DFT results

At the HSE12 level, SrPdP (I41md) (-1.5% uniaxial strain along [100]) shows a calculated energy gap of 0.00 eV.